First-principles data

1. ZnTi3O7 in R3: r2SCANh (remark: without LO-TO splitting) highest zone-center phonon frequency 759 cm-1
2. Cu5O2(AsO4)2 in P-1: r2SCAN+U (remark: without LO-TO splitting) highest zone-center phonon frequency 836 cm-1